Simulation summary

According to r2SCAN, Bi4Mg(P2O7)4 (P1, #1) has a net moment of 0.03 μB/atom.
According to r2SCAN, FeZnGe4 (I4/mcm) has a net moment of 0.00 μB/atom.